Compound, Space group, Method, Average electron effective mass [mₑ]
C12H13Cl3N4O, P-1, r²SCAN+rVV10, 6.60
Ba2CuMgMn2F14, P-1, r²SCAN+U, 21.00